LDA on r²SCAN+rVV10 geometries predicts that an isolated slab with 6 metal-atom layers built from bulk ferroelectric Pca21 ZrO2 in the (100) orientation (1 Ca_Zr (2nd cation layer) + 1 V_O per 1×2 cell, cell area 51 Å², clean slab, polar axis ∥ [001]) (remark: not checked against measurements) has a Ca solution energy with rock-salt CaO as the Ca source and monoclinic ZrO2 as the sink of 0.428 eV per Ca and a doping-induced shift of the dopant-side vacuum level relative to the far-side vacuum level of 0.49 eV.

BEEF-vdW on rev-vdW-DF2 geometries gives an ordered monolayer of the carboxylic acid C3H6O2 (R-COOH → RCOO* + ½ H2, R = ethyl) on bare Rh(111) substrate (5.36 molecules per square nanometre, with 1 in the computational cell) (remark: not checked against measurements) a ΔE_rxn per molecule (vs uncoated surface + gas, negative if favourable) of -0.58 eV and a Φ_bare of 5.36 eV.